Computed values

Formula; Symmetry; System; Theory; d_min(Ni–O), q = +3 [angstrom]; d_min(Ni–O), q = +2 [angstrom]; d_min(Ni–O), q = +1 [angstrom]; d_min(Ni–O), q = 0 [angstrom]; d_min(Ni–O), q = -2 [angstrom]; d_min(Ni–O), q = -4 [angstrom]
hafnium silicate (HfSiO4); I41/amd, no. 141; Ni at an interstitial site; HSE06; 1.81; 1.92; 1.90; 1.86; 1.95; 2.06